Calculated properties

A P-on-O substitution in rutile GeO2 (P42/mnm, #136) was studied in DD-RSH-CAM (remark: this method missed its lab check on levels), where its ZPL position for hole capture by a center of charge -1 equals 4.50 eV, its relaxation energy E_rel (hole capture, initial charge -1) equals 1.04 eV, its mean energy of the phonons coupled to hole capture by a centre of charge -1 equals 67 meV, its HR factor S, lower limit (h⁺ capture, charge state -1) equals 15.6, its classical barrier ΔE_b for non-radiative hole capture in the -1 charge state equals 2.85 eV and its vertical emission energy for radiative hole capture by the -1 state equals 3.45 eV.

Within RPBE//rev-vdW-DF2, the decomposition SiCl3CH3* → SiCl2CH3* + Cl* over MnP-structured RhSi (011), Si termination, axes b < a < c (remark: the reactant is unbound in this method, so this means little) is found to have an energy barrier for the surface reaction from the adsorbed initial state of 1.22 eV.

the gas-phase dissociative ionization e⁻ + BMe(OtBu) → B(OtBu) + CH3⁺ + 2 e⁻ was studied in B2GP-PLYP-D3(BJ)//ωB97X-D3(BJ) (remark: not checked against measurements), where its thermochemical threshold E_th(0 K) equals 12.11 eV.

Within LAK on r²SCAN geometries, an O atom (neighbours Ga at 1.83 Å (which has 3 O), Zn at 1.99 Å (4 O), In at 2.11 Å (5 O); 2.91 Å from the defect) at an O vacancy (charge +1; the missing O was bonded to 1 In, 1 Ga and 2 Zn; nearest metals Ga at 1.9 Å, Zn at 2.0 Å, Zn at 2.3 Å, In at 2.5 Å and Zn at 3.0 Å) in a-InGaZnO4 (cooling rate 3 K/ps) (remark: not checked against measurements; a learned potential made the glass; this form is never the stable one in HSE06) is found to have an isotropic hyperfine interaction constant of the ¹⁷O nucleus of -64.3 MHz, a ¹⁷O hyperfine principal value (smallest in magnitude) of -50.9 MHz, a ¹⁷O hyperfine principal value (intermediate in magnitude) of -51.2 MHz and a largest-magnitude principal value of the ¹⁷O hyperfine tensor of -90.7 MHz.